transition-state theory on optB88-vdW//r2SCAN+rVV10 (no better than guessing on published processes) gives the initial uptake of (1-ethyl-1,4-cyclohexadiene)(ethylbenzene)ruthenium after the inhibitor (dimethylamino)trimethylsilane (100 Pa; a full layer wherever it stays) on bare Ru(0001) versus methylated amorphous SiO2 (a model of SiOCH), with 2.8 Si-CH3 and 1.4 OH per nm² (precursor at 10 Pa) (remark: r2SCAN+rVV10 missed its lab check on sticking probabilities; first steps on ideal surfaces, not a film's selectivity; one patch of a glass that a learned potential made; the limits are for a further step that takes 1 s or no time; the slab may have a lower form; this approach missed its lab check on selectivity; uptake on Ru(0001) is rough; uptake on SiOCH may be too low) a lower estimate of log10 of the relative uptake rate, Ru(0001) vs. SiOCH, at T = 350 °C of -5.0 and an orders of magnitude by which uptake on Ru(0001) is faster than on SiOCH at 350 °C, upper limit of -2.1.